Simulation summary

pristine Co(0001), reaction HfI4 → HfI3* + I*, 0.84 nm² surface unit cell by r2SCAN+rVV10 => Hf–I separation at the saddle point for the bond that breaks 4.53 angstrom, lower limit on the imaginary-mode wavenumber at the TS 42 cm-1, zero-point energy difference between the transition state and the separated reactants 0.00 eV